Sc(CH3NC(CH3)NCH2) adsorbed on Sc/Si-terminated ScSi(010) (axes c < a < b); RPBE//rev-vdW-DF2 (remark: the same calculation in rev-vdW-DF2 missed its lab check); formation energy (reference phases: Sc(s), CH₄(g), NH₃(g), H₂(g)) 4.86 eV
MoO(CH₂CHCH₂) adsorbed on the Mo(321) surface; RPBE//rev-vdW-DF2 (remark: the same calculation in rev-vdW-DF2 missed its lab check); formation energy (reference phases: Mo(s), CH₄(g), H₂O(g), H₂(g)) 1.44 eV
Sc(C2H4)I2 adsorbed on Al/Sc-terminated Al3Sc(111); RPBE//rev-vdW-DF2 (remark: the same calculation in rev-vdW-DF2 missed its lab check); formation energy (reference phases: Sc(s), CH₄(g), HI(g), H₂(g)) -2.13 eV
CH₃CH₂CHC(ads) on TiN(100) with N/Ti termination; r2SCAN+rVV10//rev-vdW-DF2 (remark: the same calculation in rev-vdW-DF2 missed its lab check); E_f (vs. CH₄(g), H₂(g)) 4.71 eV